First-principles data

r2SCAN with semicore states run on amorphous InGaZnO4 cooled from the melt at 3 K/ps, O atom (bonded to 1 In, 2 Ga and 1 Zn at 1.90 to 2.36 Å), melt-quench model no. 5, without defects (remark: such values missed their lab check; a learned potential made the glass) finished: ¹⁷O quadrupole coupling constant (C_Q) = 4.79 MHz